## Zn8SeTe7 (No. 25)
LDA results
mean atomic volume: 26.6 Å³/atom

## Ti6Nb3FeCo2 intermetallic (No. 65)
GGA-PBEsol results
magnetization M: 0.09 μ_B/atom